* NaTl-type LiCd: r²SCAN volume 18.6 Å³ per atom
* orthorhombic Sr2IrO5 [Pnma, #62], (001) surface plane: r²SCAN ionization energy 3.71 eV